With r²SCAN+rVV10, we obtain for F on the O site (F_O) (next to 2 Re) in MoReO6 in P4mm (16.7% F doping) a density of electronic states g(E) within roughly 0.4 eV on either side of the Fermi level of 0.303 states/eV per atom. Calculations on Pd3CoGe2Si2 in Pm with LAK (remark: doubtful: it includes the strain energy of another functional's geometry) yield a heat of formation of -0.21 eV per atom.